Sr2AlNbO6 (I4/m) by PBEsol => bulk modulus B0 178 GPa
In3NPSb (P3m1) by PET-MAD-S 1.6 (machine-learned potential) => bulk modulus B0 63 GPa
ordered ZnS0.25Se0.5Te0.25 (P3m1) by Stillinger-Weber (force field) => bulk modulus B0 85 GPa
AuCuIn2O4 (P-6m2) by PET-MAD-S 1.6 (machine-learned potential) => bulk modulus B0 133 GPa